DFT results

compound, case, method, remark, Gibbs energy rise at 25 °C (between the two points that set ωB97M-V's barrier) [kJ/mol]
Ti–N bond cleavage in Ti(OH)3-NH2 (a cluster model of the oxidized titanium nitride surface) by F⁻ in aqueous solution, "explicit solvation by 3 further H2O, 1 mol dm⁻³ etchant, mechanism in which the metal first coordinates the new ligand", B3LYP-D4/C-PCM, "this method missed its lab check; the metal has fewer neighbors than in many solids, so may react far more easily than its film; the metal may hold too few waters; ωB97M-V's barriers on metals are below measured ones", 22.4
the aqueous cleavage of the Al-O bond of Al(OH)2(H2O)-OSi(OH)3 (a cluster model of a silicate of Al) by H2PO4⁻, "3 further explicit waters, etchant at 1 mol/L, a path on which the metal first binds the new group", B3LYP-D4/C-PCM, "this method missed its lab check; the metal has fewer neighbors than in many solids, so may react far more easily than its film; the metal may hold too few waters; ωB97M-V's barriers on metals are below measured ones; forms with a further bridge, which can be much lower, were left out", 50.2
Ge–H bond cleavage in the germanium cluster model GeH(GeH3)F-H by OH⁻ in aqueous solution, "3 additional explicit water molecules, 1 M etchant, associative mechanism", B3LYP-D4/C-PCM, "this method missed its lab check; rough, as its top isn't a saddle; ωB97M-V's barriers for Ge and SiGe are far above those from measured etch rates", 104.6
"Zn-O bond-breaking reaction between H3PO4 and Zn(OH)(H2O)2-OGa(OH)2(H2O) in water (model cluster for oxides of In, Ga, Zn or Sn, including IGZO and ITO)", "explicit solvation by 3 further H2O, 1 mol dm⁻³ etchant, mechanism in which the metal first coordinates the new ligand", B3LYP-D4/C-PCM, "this method missed its lab check; the metal has fewer neighbors than in many solids, so may react far more easily than its film; the metal may hold too few waters; ωB97M-V's barriers on metals are below measured ones; forms with a further bridge, which can be much lower, were left out", 10.1
Ge–Si bond cleavage in Ge(SiH3)(OH)2-SiH3 (a cluster model of SiGe) by HF2⁻ in aqueous solution, "no further explicit waters, etchant at 1 mol/L, associative path", B3LYP-D4/C-PCM, "this method missed its lab check; with so few waters the separated reactants lie too high, so the etchant seems too reactive; ωB97M-V's barriers for Ge and SiGe are far above those from measured etch rates", 138.8
the aqueous cleavage of the Ti-O bond of Ti(OH)3-OTi(OH)3 (a cluster model of TiO2) by HCl, "3 further explicit waters, etchant at 1 mol/L, its parts already together, a path on which the metal first binds the new group", B3LYP-D4/C-PCM, "this method missed its lab check; the metal has fewer neighbors than in many solids, so may react far more easily than its film; the metal may hold too few waters; ωB97M-V's barriers on metals are below measured ones; forms with a further bridge, which can be much lower, were left out", 52.1
Si–Si bond breaking by HF attack on Si(SiH3)2(OH)-SiH3 in water (cluster model for Si), "4 additional explicit water molecules, 1 M etchant, associative mechanism", B3LYP-D4/C-PCM, this method missed its lab check, 111.2
Si–C bond cleavage in the SiC or SiCO cluster model Si(OH)3-CH2SiH3 by F⁻ in aqueous solution, "6 additional explicit water molecules, 1 M etchant, associative mechanism", B3LYP-D4/C-PCM, this method missed its lab check, 162.0
aqueous cleavage of the Si-O bond of SiF3-OAs(OH)2 (a cluster model of arsenic-doped oxide) by water, associative reaction in pure water with 3 more waters included explicitly, B3LYP-D4/C-PCM, this method missed its lab check, 20.2
H3PO4-induced Si–Si bond breaking in the water-solvated silicon model cluster SiH3-SiH3, "3 additional explicit water molecules, 1 M etchant, direct pathway without adduct formation", B3LYP-D4/C-PCM, this method missed its lab check, 146.7
"Ge-Si bond oxidation by H2O2 + HCl in water (SiGe, cluster model Ge(SiH3)(OH)2-SiH3)", "3 additional explicit water molecules, 1 M preassociated etchant, stepwise oxidation", B3LYP-D4/C-PCM, this method missed its lab check; ωB97M-V's barriers for Ge and SiGe are far above those from measured etch rates, 69.9
aqueous cleavage of the Sb-O bond of Sb(OH)2-OSb(OH)2 (a cluster model of the native oxide of a III-V compound of Sb) by acid hydrolysis with H3O⁺, "3 additional explicit water molecules, 1 M etchant, associative mechanism", B3LYP-D4/C-PCM, "this method missed its lab check; probably too high, as the hydronium must stay beside the bond", 4.1
the aqueous cleavage of the B-O bond of B(OH)2-OSi(OH)3 (a cluster model of borosilicate glass) by F⁻, "3 further explicit waters, etchant at 1 mol/L, associative path", B3LYP-D4/C-PCM, this method missed its lab check, 62.5
"HF-assisted Si(NH2)3-NH2 + H2O reaction (aqueous Si–N cleavage, silicon nitride cluster model)", "3 additional explicit water molecules, 1 M etchant, associative mechanism", B3LYP-D4/C-PCM, this method missed its lab check; ωB97M-V's Si-N barriers are far below those from measured etch rates, 50.8
NH3-assisted hydrolysis of the Si–O bond in the SiO2 cluster model Si(OSiH3)(OH)2-OSiH3 in aqueous solution, "3 additional explicit water molecules, 1 M etchant, associative mechanism", B3LYP-D4/C-PCM, this method missed its lab check, 70.3
"aqueous oxidation of the Si-Si bond of Si(OH)-Si at a corner of a ten-atom cage cut from silicon and capped with H, as on a (111) face (a cluster model of silicon) by peracetic acid", "3 extra explicit H2O, [etchant] = 1 M, multistep oxidation pathway", B3LYP-D4/C-PCM, this method missed its lab check, 84.6